We ran GGA-PBEsol on CuEuSeF (P4/nmm) and found that its theoretical E_gap is 0.00 eV. When SnPb3S2Te2 (Cm) is calculated with MACE-MPA-0 (machine-learned potential), the formation energy is -0.43 eV per atom. When ZnNiSc (Imma) is calculated with MACE-MPA-0 (machine-learned potential), the volume is 15.1 Å³ per atom. When CrFeNi8 (P4/n) (2 + 2 superlattice) is calculated with MS0, the net magnetization is 1.11 μB/atom. We ran HSE on Ni2TiSc3 (P4/mmm) and found that its formation energy is -0.26 eV per atom. When Ir2FeCr (Pmm2) (1 + 1 superlattice) is calculated with DFT-LDA, the N(E) within ~0.4 eV of E_F is 0.939 states/eV per atom. We ran r²SCAN on InKO2 (P63/mmc) and found that its effective mass of electrons is 0.33 mₑ. When Ba2MoWO8 (I-4) (1 + 1 superlattice) is calculated with HSE12s, the theoretical E_gap is 5.85 eV.